Q: What does r2SCAN ΔSCF on r2SCAN+rVV10 geometries give for a Mg atom (in C5H5Mg; bonded to 5 C, and to 3 O of the surface) of the adsorbed product of the step O-H* + MgCp2 → O-Mg(C5H5)* + CpH on hydroxylated monoclinic HfO2(-111), with 2.3 terminal OH, 2.3 bridging OH and 2.3 H2O per nm² (coverage 0.76 per nm²) (remark: its lab check passed, but had no case like this; its calibration, in a metal, may not carry over; the product may have lower forms)?
A: The core-level Mg 2p3/2 binding energy (from the vacuum level of the adsorbate-free surface, calibrated to one measured line) is 54.96 eV.